As dangling bond backed by one each of As, Ga and In, with an O atom added, near the interface of Al2O3 on As-terminated In0.5Ga0.5As(001), interface 1 (Al2O3 on the upper As-terminated In0.5Ga0.5As(001) face), 0.9 Å into the In0.5Ga0.5As by HSE (remark: one site in one model; the site was built around H, so may be tight; a lower structure may be missing; the passivant doesn't stay bonded at the defect; the defect moves or rebonds away from this site; not checked against measurements) => O removal energy referenced to the free atom at EF = Ev + Eg of In0.5Ga0.5As (positive if bound) 5.63 eV
N vacancy with added O near the Si3N4/Si(001) interface, 2.1 angstroms inside the Si3N4 (amorphous) from interface 1 by r²SCAN (remark: one site in one model; not checked against measurements) => binding energy Eb referenced to an isolated O atom, positive for a bound state, with the defect charge unchanged at 0 7.94 eV
near-interface Si dangling bond (three N neighbours) with an extra O, Si3N4 on polar-face GaN, interface 2 between GaN (N face, (000-1)) and amorphous Si3N4, 1.0 Å into the Si3N4 by HISS (remark: one site in one model; the site was built around H, so may be tight; a lower structure may be missing; the passivant also bonds to other atoms; not checked against measurements) => binding energy Eb referenced to an isolated O atom, positive for a bound state, with the defect charge unchanged at 0 5.30 eV, binding energy Eb referenced to an isolated O atom, positive for a bound state, with the defect charge unchanged at -1 8.02 eV, O removal energy referenced to the free atom at EF = Ev + Eg of GaN (positive if bound) 8.02 eV
As vacancy with extra O near the Ga-terminated GaAs(001)/Al2O3 interface, 1.7 Å deep in GaAs, from interface 1 at its cation-terminated top (001) face bordering Al2O3 by HSE (remark: one site in one model; the defect moves or rebonds away from this site; includes a wider rearrangement of the stack; not checked against measurements) => binding energy Eb referenced to an isolated O atom, positive for a bound state, with the defect charge unchanged at 0 5.69 eV
an S vacancy with added O near the interface of amorphous HfO2 on monolayer MoS2, 1.5 Å into the monolayer MoS2 from interface 1 by r2SCAN+rVV10 (remark: one site in one model; not checked against measurements) => binding energy Eb referenced to an isolated O atom, positive for a bound state, with the defect charge unchanged at 0 7.14 eV, ΔEb (positive if bound) vs. a free O atom, EF = Ev of monolayer MoS2 7.14 eV, energy to remove the bound O as a free atom, with EF at mid-gap in monolayer MoS2 7.14 eV
Ge_3≡Ge• + O near the GeO2/Ge(001) interface, Ge side of interface 2, d = 1.4 Å by r²SCAN (remark: one site in one model; the site was built around H, so may be tight; a lower structure may be missing; the passivant also bonds to other atoms; not checked against measurements) => binding energy Eb referenced to an isolated O atom, positive for a bound state, with the defect charge unchanged at -1 4.94 eV, binding energy referenced to a single O atom in vacuum (p-type limit with EF at the Ge VBM, positive for exothermic binding) 4.94 eV, O binding energy with respect to the isolated atom, Fermi energy at the centre of the Ge band gap (positive if binding is favourable) 4.94 eV, O detachment energy to a free atom (electron chemical potential at the Ge conduction band bottom, positive if bound) 4.94 eV
Si_3≡Si• + O near the HfSiO4/Si(001) interface, 0.6 Å inside the Si from interface 2, where its bottom (001) surface meets HfSiO4 by r²SCAN (remark: one site in one model; the site was built around H, so may be tight; a lower structure may be missing; the passivant also bonds to other atoms; includes a wider rearrangement of the stack; not checked against measurements) => binding energy Eb referenced to an isolated O atom, positive for a bound state, with the defect charge unchanged at -1 6.08 eV, binding energy referenced to a single O atom in vacuum (p-type limit with EF at the Si VBM, positive for exothermic binding) 5.48 eV, O binding energy with respect to the isolated atom, Fermi energy at the centre of the Si band gap (positive if binding is favourable) 5.86 eV, O detachment energy to a free atom (electron chemical potential at the Si conduction band bottom, positive if bound) 6.08 eV
C dangling bond with three Si neighbors and an added O atom near the polar 4H-SiC/SiO2 interface, interface 2 (SiO2 on the carbon face, (000-1), of 4H-SiC), 1.0 Å into the 4H-SiC by HISS (remark: one site in one model; the site was built around H, so may be tight; a lower structure may be missing; not checked against measurements) => binding energy Eb referenced to an isolated O atom, positive for a bound state, with the defect charge unchanged at +1 4.33 eV, binding energy Eb referenced to an isolated O atom, positive for a bound state, with the defect charge unchanged at 0 3.46 eV, energy required to remove the bound O as a free atom when the Fermi level lies at the 4H-SiC valence band maximum (VBM) 4.17 eV, energy released on binding a free O atom with the Fermi level in the middle of the 4H-SiC band gap 3.46 eV
regular Si-Si bond + O, near the SiO2/Si0.25Ge0.75(001) interface (Si0.25Ge0.75 relaxed), at a depth of 0.7 Å in the Si0.25Ge0.75 from interface 2 by r²SCAN (remark: one site in one model; not checked against measurements) => binding energy Eb referenced to an isolated O atom, positive for a bound state, with the defect charge unchanged at 0 7.11 eV, energy released on binding a free O atom when EF lies at the top of the Si0.25Ge0.75 valence band 7.11 eV, binding energy with respect to free atomic oxygen for a mid-gap Fermi level in Si0.25Ge0.75 (positive means favourable) 7.11 eV, O removal energy referenced to the free atom at EF = Ev + Eg of Si0.25Ge0.75 (positive if bound) 7.11 eV
V_N + O near the Al2O3/Al0.25Ga0.75N(0001) interface, in the Al0.25Ga0.75N, 1.5 Å away from interface 1 with Al2O3, gallium face (0001) by HSE (remark: one site in one model; the defect moves or rebonds away from this site; a lower state of another sort isn't counted; not checked against measurements) => energy released on binding a free O atom when EF lies at the top of the Al0.25Ga0.75N valence band 4.04 eV